When monoclinic (P21/c) ZrO2 with Si on 6.25% of the cation sites (clamped to the polar phase's (111) plane at +2% biaxial strain, in its own lowest orientation, one quasi-random Zr30Si2O64 cell) is calculated with r²SCAN+rVV10, the Si effective coordination number is 4.8, the average bond distance of Si to its bonded neighbors is 1.757 Å, the Zr effective coordination number is 6.6, the average bond distance of Zr to its bonded neighbors is 2.137 Å, the O effective coordination number is 3.1 and the average bond distance of O to its bonded neighbors is 2.089 Å.